{"formula": "Li2InGaS4", "sg": "I-42m", "xc": "HSE06", "onset of strong absorption (10 per μm) [eV]": 4.273, "reflectance at 589 nm [%]": 14.74, "refractive index at 589 nm": 2.246, "extinction coefficient at 589 nm": 0.000, "refractive index at 193 nm": 2.570, "extinction coefficient at 193 nm": 1.097}
{"formula": "lakargiite (CaZrO3)", "case": "+0.8% uniaxial strain along [010]", "xc": "PBEsol", "onset of strong absorption (10 per μm) [eV]": 4.382, "reflectance at 589 nm [%]": 15.04, "refractive index at 589 nm": 2.267, "extinction coefficient at 589 nm": 0.000, "refractive index at 193 nm": 2.071, "extinction coefficient at 193 nm": 1.529, "experiment": "unstrained CaZrO3 (orthorhombic perovskite, Pnma): refractive index 2.06 (at 589 nm, greatest principal value)"}
{"formula": "gamma-GeTe", "sg": "Pnma", "case": "at 4 GPa", "xc": "rev-vdW-DF2", "onset of strong absorption (10 per μm) [eV]": 0.421, "reflectance at 589 nm [%]": 81.35, "refractive index at 193 nm": 1.728, "extinction coefficient at 193 nm": 2.209, "experiment": "GeTe (distorted rock-salt, R3m) at ambient pressure: refractive index 6 (electronic part, low-frequency (long-wavelength) limit)"}
{"formula": "Tl3SeO3F3", "sg": "R3", "case": "on the lattice of Tl3TeO3F3", "xc": "PBEsol", "onset of strong absorption (10 per μm) [eV]": 2.257, "reflectance at 589 nm [%]": 18.70, "refractive index at 589 nm": 2.462, "extinction coefficient at 589 nm": 0.358, "refractive index at 193 nm": 2.146, "extinction coefficient at 193 nm": 1.160}
{"formula": "Ca2CdZnSe4", "sg": "Amm2", "xc": "HSE06", "onset of strong absorption (10 per μm) [eV]": 3.670, "reflectance at 589 nm [%]": 16.15, "refractive index at 589 nm": 2.344, "extinction coefficient at 589 nm": 0.000, "refractive index at 193 nm": 1.782, "extinction coefficient at 193 nm": 1.573}
{"formula": "RbMgBiCl6", "sg": "P312", "case": "at 3 GPa", "xc": "HSE06", "onset of strong absorption (10 per μm) [eV]": 5.130, "reflectance at 589 nm [%]": 8.885, "refractive index at 589 nm": 1.849, "extinction coefficient at 589 nm": 0.000, "refractive index at 193 nm": 2.482, "extinction coefficient at 193 nm": 0.648}
{"formula": "RbIBr6", "sg": "R-3m", "xc": "LDA", "onset of strong absorption (10 per μm) [eV]": 0.923, "reflectance at 589 nm [%]": 55.99, "refractive index at 589 nm": 1.313, "extinction coefficient at 589 nm": 2.566, "refractive index at 193 nm": 2.023, "extinction coefficient at 193 nm": 0.296}
{"formula": "ZnHF", "sg": "Pmn2_1", "case": "on the lattice of MgHF", "xc": "GW (G0W0@PBE)", "onset of strong absorption (10 per μm) [eV]": 4.706, "reflectance at 589 nm [%]": 9.958, "refractive index at 589 nm": 1.922, "extinction coefficient at 589 nm": 0.000, "refractive index at 193 nm": 1.391, "extinction coefficient at 193 nm": 0.880}
{"formula": "β-AgBiSe2", "xc": "WC", "onset of strong absorption (10 per μm) [eV]": 1.254, "reflectance at 589 nm [%]": 65.25, "refractive index at 589 nm": 6.042, "extinction coefficient at 589 nm": 4.468, "refractive index at 193 nm": 1.100, "extinction coefficient at 193 nm": 1.405}
{"formula": "CaSiF6", "sg": "R-3", "xc": "r2SCAN", "onset of strong absorption (10 per μm) [eV]": 9.882, "reflectance at 589 nm [%]": 2.443, "refractive index at 589 nm": 1.371, "extinction coefficient at 589 nm": 0.000, "refractive index at 193 nm": 1.430, "extinction coefficient at 193 nm": 0.000}
{"formula": "Sb2STe2", "sg": "P2/m", "case": "+2% uniaxial strain along [010], other dimensions held", "xc": "r²SCAN+D3(BJ)", "onset of strong absorption (10 per μm) [eV]": 0.963, "reflectance at 589 nm [%]": 62.12, "refractive index at 589 nm": 5.152, "extinction coefficient at 589 nm": 4.070, "refractive index at 193 nm": 0.972, "extinction coefficient at 193 nm": 1.454}
{"formula": "Sc6TeO12", "sg": "R-3", "case": "at 4 GPa", "xc": "GW (G0W0@PBE)", "onset of strong absorption (10 per μm) [eV]": 6.744, "reflectance at 589 nm [%]": 10.88, "refractive index at 589 nm": 1.984, "extinction coefficient at 589 nm": 0.000, "refractive index at 193 nm": 2.499, "extinction coefficient at 193 nm": 0.107}
{"formula": "Co2CrGaO6", "sg": "R3", "case": "-0.8% biaxial strain in the (0001) plane", "xc": "HSE06", "onset of strong absorption (10 per μm) [eV]": 2.939, "reflectance at 589 nm [%]": 30.18, "refractive index at 589 nm": 3.438, "extinction coefficient at 589 nm": 0.000, "refractive index at 193 nm": 2.022, "extinction coefficient at 193 nm": 1.254}
{"formula": "Cd3MnS3Se", "sg": "Amm2", "xc": "PBEsol", "onset of strong absorption (10 per μm) [eV]": 2.433, "reflectance at 589 nm [%]": 23.60, "refractive index at 589 nm": 2.857, "extinction coefficient at 589 nm": 0.285, "refractive index at 193 nm": 2.225, "extinction coefficient at 193 nm": 1.718}
{"formula": "Pb5HgS3Te3", "sg": "P3m1", "xc": "r²SCAN+rVV10", "onset of strong absorption (10 per μm) [eV]": 1.105, "reflectance at 589 nm [%]": 53.10, "refractive index at 589 nm": 5.261, "extinction coefficient at 589 nm": 2.381, "refractive index at 193 nm": 1.223, "extinction coefficient at 193 nm": 1.570}
{"formula": "SiC2N4", "sg": "Pn-3m", "case": "+2.4% biaxial strain in the (111) plane", "xc": "HSE06", "onset of strong absorption (10 per μm) [eV]": 5.757, "reflectance at 589 nm [%]": 5.482, "refractive index at 589 nm": 1.611, "extinction coefficient at 589 nm": 0.000, "refractive index at 193 nm": 2.339, "extinction coefficient at 193 nm": 1.140}
{"formula": "YLuTa2N4O2", "sg": "Fmm2", "xc": "PBEsol", "onset of strong absorption (10 per μm) [eV]": 1.694, "reflectance at 589 nm [%]": 33.60, "refractive index at 589 nm": 3.586, "extinction coefficient at 589 nm": 0.755, "refractive index at 193 nm": 2.061, "extinction coefficient at 193 nm": 1.589}
{"formula": "LaBiO2Te", "sg": "P2_1/m", "xc": "r2SCAN", "onset of strong absorption (10 per μm) [eV]": 2.731, "reflectance at 589 nm [%]": 27.97, "refractive index at 589 nm": 3.245, "extinction coefficient at 589 nm": 0.002, "refractive index at 193 nm": 1.767, "extinction coefficient at 193 nm": 1.528}
{"formula": "Li2CuSbS4", "sg": "Pc", "case": "+1% biaxial strain in the (001) plane", "xc": "Hartree-Fock", "onset of strong absorption (10 per μm) [eV]": 9.118, "reflectance at 589 nm [%]": 8.482, "refractive index at 589 nm": 1.822, "extinction coefficient at 589 nm": 0.000, "refractive index at 193 nm": 1.997, "extinction coefficient at 193 nm": 0.000}
{"formula": "La2Hf2O5Se2", "sg": "I4/mmm", "xc": "PBEsol", "onset of strong absorption (10 per μm) [eV]": 3.385, "reflectance at 589 nm [%]": 21.32, "refractive index at 589 nm": 2.716, "extinction coefficient at 589 nm": 0.024, "refractive index at 193 nm": 2.422, "extinction coefficient at 193 nm": 1.938}
{"formula": "MgHf2O5", "sg": "Cmcm", "case": "on the lattice of MgNb2O5", "xc": "PBEsol", "onset of strong absorption (10 per μm) [eV]": 5.412, "reflectance at 589 nm [%]": 12.06, "refractive index at 589 nm": 2.064, "extinction coefficient at 589 nm": 0.000, "refractive index at 193 nm": 2.476, "extinction coefficient at 193 nm": 0.891}
{"formula": "MgLi2SiS4", "sg": "I-42m", "xc": "HSEsol", "onset of strong absorption (10 per μm) [eV]": 5.235, "reflectance at 589 nm [%]": 12.40, "refractive index at 589 nm": 2.087, "extinction coefficient at 589 nm": 0.000, "refractive index at 193 nm": 3.114, "extinction coefficient at 193 nm": 0.956}
{"formula": "Ca3PSb", "sg": "Pmmn", "xc": "PBEsol", "onset of strong absorption (10 per μm) [eV]": 1.590, "reflectance at 589 nm [%]": 40.48, "refractive index at 589 nm": 4.059, "extinction coefficient at 589 nm": 1.298, "refractive index at 193 nm": 1.171, "extinction coefficient at 193 nm": 1.823}
{"formula": "SbNO2F6", "sg": "Cmmm", "case": "at 4 GPa", "xc": "rev-vdW-DF2", "onset of strong absorption (10 per μm) [eV]": 4.217, "reflectance at 589 nm [%]": 6.836, "refractive index at 589 nm": 1.708, "extinction coefficient at 589 nm": 0.000, "refractive index at 193 nm": 1.953, "extinction coefficient at 193 nm": 0.363}